At the DFT (PBEsol) level, C at the Σ13 (431)[1̄11] symmetric tilt grain boundary in bcc W (solute concentration at the boundary of 1 atom/1.02 nm²) (remark: the same calculation in r2SCAN missed its lab check) shows a ΔE_seg for the lowest-energy segregation site, bulk W interstitial reference (negative = attractive) of -2.28 eV.